Computed values

According to scalar-relativistic r2SCAN, an isolated neutral O–Ar atom pair (lowest-energy state found, separate α and β spatial orbitals) has a net number of unpaired spins (2.4 Å apart) of 2, a net number of unpaired spins (2.6 Å apart) of 2 and a net number of unpaired spins (2.8 Å apart) of 2.
According to PBEsol, perovskite SrTiO3 with 1 Na for Sr and 1 F for O in 8 formula units (lowest arrangement found, stress-free, space group Cm, pseudocubic axes a ≤ b ≤ c, single domain at 0 K and fixed strain) (remark: the same calculation in r2SCAN+rVV10 missed its lab check; functionals disagree over twofold along one direction; the cell is polar, so this may be a frozen ferroelectric's response; omits the quantum motion that keeps real SrTiO3 non-polar) has a lowest principal static permittivity of 80.7, a middle principal static permittivity of 159 and a highest principal static permittivity of 176.
At the rev-vdW-DF2 level, SiH3SiH(ads) on the mixed Si–Ti termination of C54-TiSi2(131) (unit cell edges a < b < c) (remark: an adsorbate has partly split) shows a shortest bond from adsorbate Si to surface Si of 2.41 Å, a shortest bond from adsorbate Si to surface Ti of 2.51 Å, a shortest bond from adsorbate H to surface Ti of 1.92 Å, a longest Si-H bond length within the adsorbate of 1.65 Å and a Si-Si bond length within the adsorbate of 2.78 Å.
At the HSE06 level, a complex of a Si-on-Ga substitution and a N-on-O substitution in monoclinic InGaZnO4 (IGZO) in #10 (Ga and Zn ordered in rows, charge +1, spin 1/2, on the O site with 2 Ga and 2 Zn at a mean 2.03 Å, about C1 symmetry, nucleus: In with 6 O at 2.13 to 2.28 Å, 3.26 Å from the atom with the most spin) (remark: the isotropic part lacks core polarization) shows a principal ¹¹⁵In hyperfine value (smallest in size) of -13.2 MHz, a principal ¹¹⁵In hyperfine value (middle in size) of -13.5 MHz and a principal ¹¹⁵In hyperfine value (largest in size) of -14.2 MHz.
At the RPBE//r2SCAN+rVV10 level, the reaction BCl3 → BCl2* + Cl* (dissociative adsorption) on (0001)-oriented SiO2 in the α-quartz phase with an uncovered, siloxane-bridged surface (periodic cell with a 1.44 nm² cross section) (remark: not checked against measurements) shows an adsorption energy before reaction (negative if bound) of 0.19 eV.
According to r2SCAN, a S-on-N substitution in wurtzite gallium nitride has a Bader charge of the S atom (defect charge +1) of -1.05 e.
According to ωB97M-V//ωB97X-D3(BJ), the gas-phase dissociation Ga(CH2Ph)Cl2 → Ga(CH2Ph)Cl + Cl (remark: not checked against measurements) has a bond dissociation energy at 0 K of 4.28 eV.
At the r2SCAN+rVV10//rev-vdW-DF2 level, H transfer from adsorbed Mo(N(CH3)2)4 to the surface to form Mo(CH3NCH2)(N(CH3)2)3* + H* on Mo(110) already covered with 14.3 Si atoms/nm² (simulation cell of 1.75 nm² in the surface plane) (remark: this method puts whole depositions too far uphill; includes a transfer of charge that depends on the cell, and is probably overstated; an adsorbed state may be short-lived; the surface itself rearranges) shows a reaction energy (each species adsorbed separately) of -1.76 eV.
According to HSE06, a complex of a H interstitial and a B-site vacancy in h-boron nitride (at the measured lattice, charge 0, spin 1, about C2v symmetry, nucleus: B with 3 N at 1.40 to 1.45 Å, 1.4 Å from the atom with the most spin, mean of 2 alike, the lower in isotropic coupling's size of 2 such) (remark: in a test radical the isotropic part was over 25% off the all-electron value) has a principal ¹¹B hyperfine value (smallest in size) of 0.46 MHz, a principal ¹¹B hyperfine value (middle in size) of -8.62 MHz, a principal ¹¹B hyperfine value (largest in size) of -11.2 MHz and a core-polarization part of the isotropic ¹¹B hyperfine coupling of 0.37 MHz.
At the ωB97M-V//ωB97X-D3(BJ) level, the gas-phase dissociation La(OMe)2 → La(OMe) + OCH3 (remark: not checked against measurements) shows a bond dissociation energy at 0 K of 4.53 eV.
At the CCSD(T)//ωB97X-D3(BJ) level, the homogeneous gas reaction in which ZrCl4 and SiH2I2 swap ligands to yield ZrCl3I and SiH2ClI (remark: not checked against measurements; its basis overbinds saddles with such heavy atoms, so the barrier is probably too low) shows an activation enthalpy at 298 K (from separated reactants, singlet path) of 76.1 kJ/mol.
According to HISS, a complex of a H interstitial and a C substitutional in diamond cubic silicon in #227 (spin magnetic moments of 1 and 0 μB in charge states 0 and -1, respectively) (remark: such values missed their lab check) has a relaxation energy (charge 0, from the geometry of charge -1) of 0.13 eV, a Huang Rhys factor (charge 0, from the geometry of charge -1) of 5.3, an effective phonon energy (charge 0, along the 0/-1 configuration coordinate) of 24 meV, a relaxation energy (charge -1, from the geometry of charge 0) of 0.08 eV, a Huang Rhys factor (charge -1, from the geometry of charge 0) of 4.0 and an effective phonon energy (charge -1, along the 0/-1 configuration coordinate) of 21 meV.
At the transition-state theory with Eckart tunneling on ωB97M-V//ωB97X-D3(BJ) level, the gas-phase reaction Ru(C2H5)Cp(CO) + Si(CH3)(OSiH3)3 → Ru(Si(OSiH3)3)(C2H5)(CH3)Cp(CO) (second reactant: a molecular model of a methyl; surface modeled: a low-k organosilicate) (remark: not checked against measurements; another of the model's groups binds in the highest saddle, which may lie too low; part of the path wasn't followed, so the barrier may be higher) shows a log10 of the reaction probability per collision (100 °C, high-pressure limit) of -17.4, a log10 of the reaction probability per collision (200 °C, high-pressure limit) of -15.3, a log10 of the reaction probability per collision (300 °C, high-pressure limit) of -14.0 and a log10 of the reaction probability per collision (400 °C, high-pressure limit) of -13.0.
According to DD-PBE0, Cl_i defect in amorphous In-Zn oxide, cation ratio In:Zn = 1:1 (at a site where it rests at charge -1 as a chloride ion, with Cl bonded to Zn at 2.33 Å, Zn at 2.48 Å, Zn at 2.48 Å, In at 2.90 Å, Fermi level at the conduction band minimum, against ½Cl2) (remark: a learned potential made the glass; not checked against measurements; one site in one model; includes a lasting rearrangement of the glass) has a formation energy (charge -1) of -0.34 eV.
According to PBEsol on HSE06 geometries, a N substitutional in alpha-germanium (at the measured lattice, charge 0, spin 1/2, about C3v symmetry, nucleus: Ge with 4 Ge at 2.45 to 2.48 Å, 4.21 Å from the atom with the most spin, mean of 3 alike) (remark: probably depends on the cell's size; sensitive to the k-mesh; rough, as it's sensitive to the k-mesh; the isotropic part lacks core polarization) has an isotropic ⁷³Ge hyperfine coupling a of -0.48 MHz and an axial ⁷³Ge hyperfine coupling b (A∥ = a + 2b) of -0.36 MHz.
According to RPBE, a normal As–As bond in the vicinity of the In0.5Ga0.5As(001)/Al2O3 interface (In0.5Ga0.5As with As termination) (1.2 Å into the In0.5Ga0.5As from interface 1, the upper As-terminated (001) face of In0.5Ga0.5As against Al2O3, total charge 0, reaction: among the atoms of As-As + HF, a step that breaks As-As, Al-O and F-H and forms As-As, As-H, Al-F and Al-F) (remark: one path at one site in one model; a more direct path may be much lower; an end point may not be fully relaxed; not checked against measurements) has an energy of the transition state relative to the neutral site alone and HF in the gas of 0.64 eV.
At the ωB97M-V/SMD//B3LYP-D4 level, the aqueous cleavage of the Sn-O bond of Sn(CH3)(OH)2-OSn(OH)2CH3 (a cluster model of a tin-oxo resist) by water (helped by NH3) (hydrolysis reaction, 3 additional explicit waters, etchant concentration 1 mol/L) (remark: this method missed its lab check; rough, as its top isn't a saddle; the metal has fewer neighbors than in many solids, so may react far more easily than its film; the metal may hold too few waters; ωB97M-V's barriers on metals are below measured ones; forms with a further bridge, which can be much lower, were left out) shows a Gibbs energy barrier at 25 °C (largest rise from the reactants or any minimum reached first) of 25.4 kJ/mol and a log10 of the Eyring rate per bond in s⁻¹ (25 °C, 1 mol/L of etchant) of 8.3.
At the r2SCAN+rVV10 level, a free-standing (111) film of 5 cation layers cut from cubic P-43m HfO2 (with 4 H2O taken up on each face per 44 Å² cell) (remark: not checked against measurements; the film left that phase as it relaxed, and what it became depends on the search; some molecules are loosely bound and turn easily; sensitive to the arrangement of H) shows a mean cation Bader charge in cation layer 1 (counted from the face with the higher vacuum level) of 2.67 e, a mean cation Bader charge in cation layer 2 (counted from the face with the higher vacuum level) of 2.66 e, a mean cation Bader charge in cation layer 3 (counted from the face with the higher vacuum level) of 2.66 e, a mean cation Bader charge in cation layer 4 (counted from the face with the higher vacuum level) of 2.66 e and a mean cation Bader charge in cation layer 5 (counted from the face with the higher vacuum level) of 2.66 e.
According to r2SCAN+rVV10, the reaction Al* + F* + SiCl4(g) → AlCl* + SiFCl3(g) at a top Al atom (originally bonded to 3 N and 3 F) on AlN(0001), with three F for every four top Al atoms (lateral cell area of 1.33 nm²) (remark: not checked against measurements; the polar slab has an unscreened field) has a reaction energy of the ligand's uptake of -0.57 eV.
According to rev-vdW-DF2 on r2SCAN+rVV10 geometries, one CO molecule in hydrogenated amorphous silicon carbonitride (a-SiCN:H, 39 at.% H, Si36N22C28H54 cell) (bottleneck geometry for a single cell: centre to nearest atom of the empty glass 1.87 Å, shortest guest–glass separation C···H 2.17 Å) (remark: not checked against measurements; the glass is a bond-switching model; for the intact gas, which may also react with the glass; the gas only turns or shifts at the saddle) has a barrier to permeation (highest point of the easiest path through the glass, relative to the free gas) of 0.44 eV and a barrier to diffusion (highest point of the easiest path through the glass, relative to the lowest site) of 0.57 eV.
At the r2SCAN+rVV10 level, a neutral Be atom on Ga's site in clean GaN (10-10) facet (1.32 nm² slab cell) (remark: a carrier lies partly on the slab's underside) shows a mean length of the Be atom's bonds to the host (in the top atomic layer) of 1.68 Å, a mean length of the Be atom's bonds to the host (in the second atomic layer) of 1.78 Å, a mean length of the Be atom's bonds to the host (in the third atomic layer) of 1.82 Å, a mean length of the Be atom's bonds to the host (in the fourth atomic layer) of 1.81 Å and a mean length of the Be atom's bonds to the host (in the sixth atomic layer) of 1.82 Å.
At the r2SCAN+rVV10 level, monoclinic P21/c HfO2 with 6.25% cation-site Sr doping and 3.12% of O sites vacant for charge compensation (film constrained in plane to the (001) net of the polar phase, biaxially strained by +2%, own lowest-energy orientation, alloy modeled by one Hf30Sr2O62 SQS) shows a volume per cation site of 34.99 Å³ and a mean in-plane stress (positive if tensile) of -0.7 GPa.
At the r2SCAN+rVV10 level, monoclinic P21/c Hf0.5Zr0.5O2 with 6.25% cation-site Sm doping and 1.56% of O sites vacant for charge compensation (0 GPa, Hf15Zr15Sm2O63 quasirandom supercell, single configuration) (remark: not checked against measurements) shows a mean optical permittivity of 4.66.
According to r2SCAN+rVV10//rev-vdW-DF2, the elementary step *Ti(NH2)I3 → *Ti(HI)(NH)I2 on the N/Ti-terminated (100) surface of TiN (remark: the same calculation in rev-vdW-DF2 missed its lab check) has an activation barrier from the adsorbed reactant of 2.65 eV.